Calculated properties

At the r2SCAN level, the interface between TiSi2 and ZnSe (110) shows an interface energy per unit area of 1.01 J m⁻². According to r2SCAN+rVV10 with HSE06 band edges, the tetragonal zirconia-type ZrO2 (101)/Co (0001) interface has an Ec − EF at the interface of 1.96 eV. At the r2SCAN+rVV10 level, monoclinic AlNbO4 (20-1) with a fcc Al (111) overlayer, fit 4 (remark: this method failed a lab check: work of separation) shows an ideal work of separation (W_sep) of 0.602 J m⁻². According to r2SCAN, Nb on amorphous Al2O3 (remark: a learned potential made the glass; this method failed a lab check: effective work function on HfO₂) has an effective work function of 3.92 eV. At the r2SCAN+rVV10 level, cubic C (100) with a cubic NaCl (100) overlayer shows a closest atomic contact across the interface of 2.58 Å. According to r2SCAN+rVV10 with HSE06 band edges, cubic SrTiO3 (110) deposited on SiC (110) [F-43m] has a band offset VBM(film) − VBM(substrate) of -2.21 eV and a band offset CBM(film) − CBM(substrate) of -1.10 eV. According to r2SCAN+rVV10, fcc Au (100) with a cubic Pd13Te3 (100) overlayer, fit 3 has an ideal work of separation (W_sep) of 2.54 J m⁻², a closest atomic contact across the interface of 2.66 Å and a contact potential difference (CPD) of -0.387 eV. According to r2SCAN+rVV10 with HSE06 band edges, 1L-CdPSe3/1L-ZrS2 has a band offset CBM(top layer) − CBM(bottom layer) of 1.10 eV.